DFT results

compound  space group  functional  calculated band gap [eV]  measured
cerium magnesium zirconium nitride Ce2MgZr5N10  Cm, monoclinic  r2SCAN  0.29  -
aluminium trifluoride  Cmmm, orthorhombic  HSE06  10.05  AlF3 (R-3c): band gap 11.0 eV (approximate value)
SrMgSbF  P4/nmm, tetragonal  HSE06  1.68  -
CsLiWO4  Cc  HSE06  6.27  -
ordered Mg0.5Cd0.5Te  R3m, rhombohedral  HSE06+D3  2.34  -
indium gallium oxide In2GaO4  Fd-3m, cubic  r2SCAN  0.00  -
MoAsTe2  P-3m1  HSE06  0.97  -
thallium indium zirconium oxide Tl3InZr2O10  P-1, triclinic  r2SCAN  1.42  -